a bilayer of α-In2Se3 (fourfold side down) in AbBcA AbBcA stacking, sites lettered from the bottom, anions in capitals | optB86b-vdW (remark: not checked against measurements; rough, as the gap is nearly or fully closed; a layer's own planes slip at some shifts, so it may keep its form only by symmetry; sensitive to the choice of valence shells) | energy relative to AbBcA BcCaB stacking: 111.38 meV per unit cell | distance from the top atomic plane of the lower layer to the bottom atomic plane of the upper layer: 3.778 Å
GaAl<sub>7</sub>N<sub>8</sub> (Cm, monoclinic), point defect Pt<sub>Al</sub>, ordered compound, not a random alloy, Wyckoff site 2a, 4 × N at d<sub>avg</sub> = 1.90 Å | r2SCAN (remark: the spin is unsure) | unpaired electron count at charge +3: 0.0 | unpaired electron count at charge +2: 1 | unpaired electron count at charge +1: 2 | unpaired electron count at charge 0: 3 | unpaired electron count at charge -1: 2 | unpaired electron count at charge -2: 1
the gas-phase dissociation Ru(CO)2(CNMe)⁺ → Ru(CO)2⁺ + CNMe, CNMe: methyl isocyanide | ωB97M-V//ωB97X-D3(BJ) (remark: not checked against measurements; unsure, as CCSD(T) disagrees) | D(0 K): 2.73 eV
process e⁻ + SiCl<sub>3</sub>(NCO) → SiCl<sub>3</sub>⁻ + NCO (DEA, gas phase) | r2SCAN-D4//ωB97X-D3(BJ) (remark: not checked against measurements) | E<sub>th</sub> (thermochemical, 0 K): 2.14 eV
perovskite SrHfO<sub>3</sub>:Mg (1 Mg_Sr per 8 f.u.), stress-free, space group Pm, pseudocubic axes a ≤ b ≤ c | PBEsol on r2SCAN+rVV10 geometries (remark: not checked against measurements) | mean Z*<sub>aa</sub>(Hf): 5.73 e | average Z*<sub>bb</sub>(Hf): 5.58 e | average c-axis Born charge of hafnium: 5.63 e | mean Z*<sub>aa</sub>(O): -2.73 e | average Z*<sub>bb</sub>(O): -2.67 e | average c-axis Born charge of oxygen: -2.69 e
the gas-phase dissociative electron attachment e⁻ + SiH3(CH2tBu) → SiH3⁻ + CH2tBu | PBE0-D3(BJ)//ωB97X-D3(BJ) (remark: not checked against measurements) | E<sub>th</sub> (thermochemical, 0 K): 2.15 eV
a-In–Ga–Zn–O with cation ratio In:Ga:Zn = 3:1:2, Zn atom (neighbours O at 2.02, 2.06, 2.09, 2.17 and 2.19 Å; H at 1.92 Å; nearest metal Ga at 2.84 Å; 1.92 Å from the defect) at interstitial H (charge 0; as H on metal; nearest metals Zn at 1.9 Å, In at 2.0 Å, Ga at 2.6 Å, In at 2.9 Å and Zn at 3.0 Å) | r2SCAN (remark: a learned potential made the glass; the structure isn't a minimum in HSE06; this form is never the stable one in HSE06) | site-projected s spin magnetisation (PAW sphere): -0.008 electrons | l = 1 projected spin population in the atom's PAW augmentation sphere: -0.005 electrons | l = 2 spin population in the atom's PAW augmentation sphere: 0.055 electrons
Pt<sub>2</sub>Si (diplatinum silicide) (I4/mmm, tetragonal), point defect Si<sub>i</sub> | r2SCAN (remark: not checked against measurements; a lower path may exist) | migration volume along c: 6.4 Å3 | harmonic TST attempt frequency (Vineyard) for hops along c: 1.2 THz | modulus of the saddle-point imaginary phonon frequency for c-axis migration: 3.6 THz
Co at the (10-13)[1-210] symmetric tilt grain boundary in hcp Ru, substituting for Ru, 1.5 solute atoms per nm² | r2SCAN + Landauer transport (remark: this method missed its lab check on pure metals' clean boundaries; the functionals differ widely on the added resistance; what a magnetic solute adds depends strongly on the functional; the functionals differ on the solute's moment; may not be converged) | added area-specific resistance vs. the undoped boundary: 0.024 fΩ m² | Sharvin-corrected specific resistance: 0.343 fΩ m² | mean reflection coefficient for electrons: 37.7 % | Landauer conductance per unit cross-sectional area: 1.099 ×10¹⁵ S/m²
diamond cubic Si (Fd-3m), Be on Si's site | DD-RSH-CAM (remark: may be too deep) | acceptor ionization energy (0/-): 0.31 eV | (0/-) CTL below the CBM: 0.78 eV | (-/2-) CTL above the VBM: 0.57 eV | (-/2-) CTL below the CBM: 0.52 eV [expt.: Si (Fd-3m): defect level above the valence band = 0.42 eV (for Be, acceptor)]
gaseous [CuEt]2 | PBE0-D3(BJ) | d(Cu-C), centre to ligand: 1.922 Å | q<sub>IAO</sub> of the central Cu: 0.47 e | q<sub>Bader</sub>(Cu), central atom: 0.34 e | distance between the two central atoms: 2.418 Å
SiC (carborundum) (P6<sub>3</sub>mc, hexagonal), slip by 1/3[-12-10] on the (10-10) plane, narrowly spaced planes, interplanar spacing 0.89 Å | HSE06 on r2SCAN geometries (remark: not checked against measurements) | unstable SFE with out-of-plane relaxation only: 4743 mJ/m²